Crystal, Space group, Method, Remark, Mixing energy relative to GaAlO3 and GaScO3 in the R3c structure [meV per atom]
Ga2ScAlO6, R3, LDA, doubtful: it includes the strain energy of another functional's geometry, 14.64